Computed values

According to PBEsol ΔSCF on r2SCAN+rVV10 geometries, a surface Ni atom (bonded to H and 4 Si; 0.2 Å above the adsorbate-free surface's top heavy atom) beside intact adsorbed SiHMe3 on NiSi(010) (clean surface, Pnma indexing, b = shortest axis) (surface coverage 0.89 nm⁻²) (remark: its lab check passed, but had no case like this; the thin slab distorts; the surface is metastable, as it has a lower form) has a Ni 2p3/2 binding energy shift relative to the substrate peak of -0.62 eV.